First-principles data

| Compound | Symmetry | Method | E_onset (direct absorption, α = 1/μm) [eV] | Theoretical absorption threshold measured from the band-gap energy [eV] | E_onset (direct absorption, α = 10/μm) [eV] | α_direct at λ = 589 nm [per μm] | Ideal solar cell efficiency for a 0.5 μm thick absorber with direct absorption only [%] |
|---|---|---|---|---|---|---|---|
| Rb3CdZn2F9 | P-3m1 | r²SCAN shifted to the HSE06 gap | 7.52 | 1.65 | 7.85 | 0.00 | 0.0 |
| MgSnF4 | P-1 | r²SCAN shifted to the HSE06 gap | 4.84 | 0.17 | 4.85 | 0.00 | 0.0 |
| CsNaTeCl6 | P312 | r²SCAN+rVV10 shifted to the HSE06 gap | 3.99 | 0.07 | 4.01 | 0.00 | 0.0 |
| Cs2PbCu2Br6 | C2/m | r²SCAN+rVV10 shifted to the HSE06 gap | 2.98 | 0.26 | 3.38 | 0.00 | 4.3 |
| MgIn2S4 | I-42m | r²SCAN+rVV10 shifted to the HSE06 gap | 2.83 | 0.04 | 3.92 | 0.00 | 6.5 |
| RbIO2F2 | Pca21 | r²SCAN shifted to the HSE06 gap | 5.70 | 0.00 | 5.79 | 0.00 | 0.0 |
| Cr(OH)F | P212121 | r²SCAN+U shifted to the HSE06 gap | 3.83 | 0.11 | 3.92 | 0.00 | 0.2 |
| A-type Eu2O3 | P-3m1 | r²SCAN shifted to the HSE06 gap | 3.03 | 0.00 | 3.45 | 0.00 | 4.2 |
| PS3F | Pc | r²SCAN+rVV10 shifted to the HSE06 gap | 3.26 | 0.13 | 3.93 | 0.00 | 2.3 |
| RbCaZnCl5 | C2/c | r²SCAN+rVV10 shifted to the HSE06 gap | 6.29 | 0.06 | 6.88 | 0.00 | 0.0 |
| MgMnVF6 | P4_2nm | r²SCAN+U shifted to the HSE06 gap | 4.60 | 1.20 | 4.83 | 0.00 | 0.0 |
| MgNiF5 | P21/c | r²SCAN+U shifted to the HSE06 gap | 3.65 | 0.13 | 4.56 | 0.00 | 0.7 |